Task: estimate the r²SCAN result for N migration by the interstitial mechanism in Rh [Fm-3m] (remark: this method missed its lab check on diffusivities).
Answer: migration barrier for 3D diffusion without ZPE correction 1.23 eV and migration energy for three-dimensional diffusion including zero-point energy 1.23 eV